Computed values

Q: What does PBE give for Pt₅InPb (P4/mmm)?
A: The density of states within about 0.2 eV of the Fermi energy is 0.459 states/eV per atom.

Q: What does r²SCAN give for LaCr₂B₆ (Immm) (cell parameters taken from ThCr₂B₆)?
A: The average nearest-neighbor distance ⟨dNN⟩ is 1.971 Å and the average of the 26 shortest interatomic distances from the La site is 3.056 Å.

Q: What does r²SCAN give for GdPtHgMg (F4̄3m) (at a pressure of 1.5 GPa)?
A: The density of states within about 0.2 eV of the Fermi energy is 0.540 states/eV per atom, the spin polarisation in the vicinity of the Fermi level is -0.81 % and the largest local magnetic moment (spin contribution) is 7.082 Bohr magnetons.

Task: estimate the PBE result for Ba2Hf2P3Br3 (P-6m2).
Answer: formation energy per atom -1.27 eV per atom

Q: What does PBE give for MgCdS2 (R-3m) (remark: doubtful)?
A: The directionally averaged hole effective mass (harmonic mean) is 0.775 m_e.

Q: What does HSE06@PBE give for Na₃LiS₄ (P3̄m1) (biaxial ε∥ = -2.4%, (0001) plane)?
A: The computed electronic band gap is 2.26 eV.

Task: estimate the r²SCAN result for SrCa₃Zn₂N₄ (Amm2) (biaxial ε∥ = +0.75%, (001) plane).
Answer: longest Sr bond length in the first coordination shell 2.614 Å and perpendicular strain ε⊥ along the (001) normal -0.299 %

Q: What does LDA give for MnSi (P63/mmc) (started as wurtzite) (remark: doubtful: it includes the strain energy of another functional's geometry)?
A: The relative total energy (P213 phase taken as zero) is 911.4 meV per atom.